PBEsol+SOC predicts that WMoIrCo (Pmmm) has a density of states within about 0.2 eV of the Fermi energy of 0.581 states/eV per atom.
r²SCAN+rVV10 gives Ti2AuAg3 (P4mm) (on the lattice of Sc2AuAg3) a density of states within about 0.2 eV of the Fermi energy of 0.545 states/eV per atom, a spin polarization P close to the Fermi level of 36.52 % and a maximum site-projected spin moment of 0.650 μ_B.
HSE06 gives Nb3MoRu2 (Cmmm) a density of states within about 0.2 eV of the Fermi energy of 0.414 states/eV per atom.
HSE06 gives PtNiCuAl3 (P4mm) a density of states within about 0.2 eV of the Fermi energy of 0.201 states/eV per atom.
AM05 predicts that VMnFeSn (F-43m) (on the lattice of TaMnFeSn) has a density of states within about 0.2 eV of the Fermi energy of 0.344 states/eV per atom, an average Fermi velocity of 1.812 10⁵ m/s and a maximum site-projected spin moment of 0.001 μ_B.
SOGGA11 gives HfTiTaPd (P4mm) a density of states within about 0.2 eV of the Fermi energy of 0.940 states/eV per atom and an average Fermi velocity of 3.810 10⁵ m/s.
r²SCAN+SOC predicts that Co2NiGe2 (R3m) (+1.6% uniaxial strain along [11-20], other dimensions held) has a density of states within about 0.2 eV of the Fermi energy of 0.507 states/eV per atom.
LDA gives lutetium nickel borocarbide (LuNi2B2C) (I4/mmm) (+1.5% uniaxial strain along [001]) a density of states within about 0.2 eV of the Fermi energy of 0.497 states/eV per atom, a strain energy of 1.670 meV per atom and a uniaxial stress (+ tensile, − compressive) of 4.123 GPa.
LDA gives Zn4HgO5 (I4/m) a density of states within about 0.2 eV of the Fermi energy of 0.099 states/eV per atom.
PBEsol+SOC gives YNi2Ga2C (P4/mmm) a density of states within about 0.2 eV of the Fermi energy of 0.446 states/eV per atom.
r²SCAN+rVV10 gives B2 rhodium aluminide a density of states within about 0.2 eV of the Fermi energy of 0.255 states/eV per atom and an average Fermi velocity of 5.929 10⁵ m/s.
LDA gives BaLa2Se3 (P-3m1) a density of states within about 0.2 eV of the Fermi energy of 0.454 states/eV per atom.